- Co₅P₂Zr [Immm, #71]: r2SCAN mean Bader charge (Zr) 1.77 e, mean Bader charge (Co) -0.08 e, mean Bader charge (P) -0.68 e
- NaBaBiHfO6 [F-43m]: r2SCAN energy above hull 45 meV/atom, cohesive energy 5.30 eV/atom, density 7.50 g/cm³, formation energy with spin-orbit coupling -2.371 eV/atom
- Ga₃Mg₂Rh [C2/c, #15]: r2SCAN colour CIELAB (L*) 81, colour CIELAB (a*) 1, colour CIELAB (b*) -1, colour CIELAB (C*) 1
- AgAsRhSr [P4/nmm, #129]: r2SCAN resistivity times mean free path along worst axis 49.4 ×10⁻¹⁶ Ω m²